Simulation summary

r²SCAN on HSE06 geometries run on β-silicon nitride, Ag_Si defect, charge -1, spin 1, about Cs symmetry, nucleus: Si with 4 N at 1.69 to 1.74 Å, 3.19 Å from the atom with the most spin, mean of 2 alike (remark: the isotropic part lacks core polarization) finished: isotropic hyperfine interaction with the ²⁹Si nucleus = 7.07 MHz, b(²⁹Si) (A∥ = a + 2b) = -0.74 MHz
DD-PBE0 on HSE06 geometries run on 4H-silicon carbide, O_C-Si_C pair, 4H polytype, charge +1, spin 1/2, on the hexagonal site of C and the quasi-cubic site of C, about Cs symmetry, nucleus: Si with 4 C at 1.88 to 1.89 Å, 2.94 Å from the atom with the most spin (remark: this charge is never the stable one; the isotropic part lacks core polarization) finished: isotropic hyperfine interaction with the ²⁹Si nucleus = -26.7 MHz, b(²⁹Si) (A∥ = a + 2b) = -2.25 MHz
DD-PBE0 on HSE06 geometries run on silicon, N_Si-Se_Si pair, charge 0, spin 1/2, about C3v symmetry, nucleus: Si with 4 Si at 2.36 Å, 4.45 Å from the atom with the most spin, mean of 3 alike (remark: the cell is far too small for this state; sensitive to the k-mesh; the isotropic part lacks core polarization) finished: isotropic hyperfine interaction with the ²⁹Si nucleus = -14.5 MHz, b(²⁹Si) (A∥ = a + 2b) = 0.04 MHz
r²SCAN on HSE06 geometries run on Si2N2O (Cmc21), Bi on Si's site, charge 0, spin 1/2, about C1 symmetry, nucleus: Si with 1 O at 1.63 Å and 3 N at 1.68 to 1.72 Å, 4.67 Å from the atom with the most spin (remark: the isotropic part lacks core polarization) finished: isotropic hyperfine interaction with the ²⁹Si nucleus = 9.91 MHz, b(²⁹Si) (A∥ = a + 2b) = -0.64 MHz
r²SCAN on HSE06 geometries run on alpha-quartz SiO2 (P3221), Al on Si's site next to interstitial Na, charge -1, spin 1/2, about C1 symmetry, nucleus: Si with 4 O at 1.65 to 1.78 Å, with the most spin (remark: this charge is never the stable one; the isotropic part lacks core polarization) finished: isotropic hyperfine interaction with the ²⁹Si nucleus = -1035 MHz, b(²⁹Si) (A∥ = a + 2b) = -41.2 MHz
DD-PBE0 on HSE06 geometries run on zircon-type ZrSiO4, La_Zr-La_Zr pair, charge -1, spin 1/2, about Cs symmetry, nucleus: Si with 4 O at 1.60 to 1.62 Å, 1.62 Å from the atom with the most spin (remark: the isotropic part lacks core polarization) finished: isotropic hyperfine interaction with the ²⁹Si nucleus = 25.3 MHz, b(²⁹Si) (A∥ = a + 2b) = -0.58 MHz
r²SCAN on HSE06 geometries run on bixbyite yttrium oxide, Ge_Y-Si_Y pair, charge +1, spin 1/2, on the Y site with 6 O at a mean 2.28 Å and the Y site with 6 O at a mean 2.28 Å, about C1 symmetry, nucleus: Si with 4 O at 1.66 to 1.69 Å, part of the defect, 3.97 Å from the atom with the most spin (remark: this charge is never the stable one; the isotropic part lacks core polarization) finished: isotropic hyperfine interaction with the ²⁹Si nucleus = -0.94 MHz, b(²⁹Si) (A∥ = a + 2b) = 0.21 MHz
PBEsol on HSE06 geometries run on zinc-blende SiGe, Ni_Si defect, an ordered alloy, charge -1, spin 1/2, about Cs symmetry, nucleus: Si with 4 Ge at 2.40 to 2.43 Å, 3.96 Å from the atom with the most spin, mean of 2 alike (remark: not the lowest state that a search found; not HSE06's ground state; the isotropic part lacks core polarization) finished: isotropic hyperfine interaction with the ²⁹Si nucleus = 1.72 MHz, b(²⁹Si) (A∥ = a + 2b) = 0.36 MHz
DD-PBE0 on HSE06 geometries run on m-zirconia, Si_Zr-Ta_Zr pair, charge 0, spin 1/2, about C1 symmetry, nucleus: Si with 3 O at 1.66 to 1.69 Å, part of the defect and with the most spin (remark: this charge is never the stable one; the isotropic part lacks core polarization) finished: isotropic hyperfine interaction with the ²⁹Si nucleus = -1609 MHz, b(²⁹Si) (A∥ = a + 2b) = -59.6 MHz
PBEsol on HSE06 geometries run on HfSiO4 (I41/amd), Co on Hf's site, charge -1, spin 2, about C2v symmetry, nucleus: Si with 4 O at 1.61 to 1.62 Å, 2.79 Å from the atom with the most spin (remark: the isotropic part lacks core polarization) finished: isotropic hyperfine interaction with the ²⁹Si nucleus = 2.65 MHz, b(²⁹Si) (A∥ = a + 2b) = -0.51 MHz
r²SCAN on HSE06 geometries run on alpha-Al2O3 (R-3c), Ga on Al's site next to Si on Al's site, charge 0, spin 1/2, about C3 symmetry, nucleus: Si with 6 O at 1.81 to 1.82 Å, part of the defect, 2.9 Å from the atom with the most spin (remark: this charge is never the stable one; the isotropic part lacks core polarization) finished: isotropic hyperfine interaction with the ²⁹Si nucleus = 2.83 MHz, b(²⁹Si) (A∥ = a + 2b) = -0.45 MHz